Calculated properties

formula; symmetry; theory; net magnetic moment [μB/atom]
orthorhombic Ca3IrC4; Immm; r2SCAN; 0.00
tetragonal SrRh2B2; I4/mmm; r2SCAN; 0.00
Rb2AgVSe4; Fddd; r2SCAN+rVV10; 0.00
tetragonal Cs2ZnSnSe4; I-42m; r2SCAN; 0.00
tetragonal Gd2NF3; P-4m2; r2SCAN; 0.00
tetragonal PdAg5HgIn; P4/mmm; r2SCAN; 0.00
tetragonal SrAl2Si2; I4/mmm; r2SCAN; 0.00
rhombohedral La2PCl; R-3m; r2SCAN+rVV10; 0.00
tetragonal LiScS2; I41/amd; r2SCAN; 0.00
tetragonal Ca4ZrPt2Ag2; I4/mmm; PBEsol; 0.00
cubic Cs2Pb2O3; I213; r2SCAN; 0.00
trigonal YNiAsH; P3m1; r2SCAN; 0.00
Li3Zn; P-4m2; r2SCAN; 0.00
orthorhombic Na2SnO2; Pbca; r2SCAN+rVV10; 0.00
hexagonal ZnWN2; P-6m2; B3LYP; 0.00
Ca2NiRhH6; Fm-3m; r2SCAN; 0.00
orthorhombic ordered AuBr0.5Cl0.5; Pmmn; r2SCAN+rVV10; 0.00
Ca2ScSbO6; P21/c; r2SCAN; 0.00
hexagonal RhSn; P63/mmc; PBEsol; 0.00
Hf2V3Os; P63/mmc; r2SCAN; 0.00
Ru2BeSi; Fm-3m; r2SCAN; 0.00
3R-TaS2; R3m; vdW-DF-cx; 0.00
cubic WCrMnAl; F-43m; PBE; 0.50
tetragonal ordered Hg0.5Zn0.5I2; P-4m2; rev-vdW-DF2; 0.00
rhombohedral CsLiMoO4; R3; r2SCAN+rVV10; 0.00
tetragonal BeCN2; I-4m2; rev-vdW-DF2; 0.00
triclinic Cs3As7; P1; r2SCAN; 0.00
tetragonal Cu2AlBSe4; I-42m; HSE06; 0.00
orthorhombic RuIrInSn3; Pmm2; r2SCAN; 0.00
Cs2Ni3Se4; Fmmm; r2SCAN+rVV10; 0.00
ThAu2Tl; Fm-3m; r2SCAN; 0.00
orthorhombic NaScGeO4; Pnma; r2SCAN; 0.00